Computed values

* dicalcium manganate (Pbam, orthorhombic): HSE06 a 5.663 Å, b lattice parameter 9.337 Å, cell length c 3.093 Å, volumetric mass density 4.043 g/cc, mean nearest-neighbor separation 2.019 Å, min. internuclear distance 1.861 Å; vs lab value: Ca2MnO4 (K2NiF4 type, I4/mmm): density = 4.067 g/cm³ (powder, 298 K, from measured lattice constants, X-ray density)
* NiB2SiO6 (R-3, rhombohedral), bismuth at the nickel position (BiNi), sublattice concentration 1/7: GAM net spin magnetisation per cell 11 μB, maximum spin magnetic moment on a single atom 1.521 μB
* In8AlGaP6Sb4 (C2, monoclinic): GW (G0W0 from r2SCAN) calculated energy band gap 0.61 eV
* W3SeS4Te (Cm, monoclinic): rev-vdW-DF2 electron effective mass m* 0.55 m₀
* Mo (Im-3m): HSE12s D(E) averaged from about 0.4 eV below to about 0.4 eV above E_F 0.481 states/eV per atom
* Sc3SbSe2 (C2/c, monoclinic): optB88-vdW D(E) averaged from about 0.4 eV below to about 0.4 eV above E_F 0.593 states/eV per atom
* Sr2Ag2ZrSe2S3 (C2/m, monoclinic): HSE06 volumetric mass density 5.144 g/cc, mean nearest-neighbor separation 2.669 Å, a 13.20 Å, b lattice parameter 3.923 Å, cell length c 10.53 Å, lattice parameter β (conventional cell) 119.2 °
* Ru2CuAl3 (010) (Cmmm, orthorhombic), slab thickness = 12.5 Å: PBEsol work function 4.83 eV